{"compound": "La2NBi", "space_group": "No. 129", "method": "PET-OMat-S (machine-learned potential)", "mean atomic volume [A^3/atom]": 28.0}
{"compound": "MgScCo4B4", "space_group": "P4/mmm", "method": "r2SCAN", "a [Å]": 3.457, "c-axis length [Å]": 8.257}